Computed values

1. MgTe3 (P-421m): DFT (PBEsol) (remark: without LO-TO splitting) highest Γ-point phonon frequency 235 cm^-1
2. HfCuAl (F-43m): optB88-vdW (remark: without LO-TO splitting) highest Γ-point phonon frequency 283 cm^-1
3. CdHgSTe (P3m1), (0001) plane strained biaxially by +2%, remaining dimensions unchanged: PET-OMat-S (machine-learned potential) (remark: without LO-TO splitting) highest Γ-point phonon frequency 230 cm^-1
4. Li2HgSi2O6 (R-3): MACE-MPA-0 (machine-learned potential) (remark: without LO-TO splitting) highest Γ-point phonon frequency 1006 cm^-1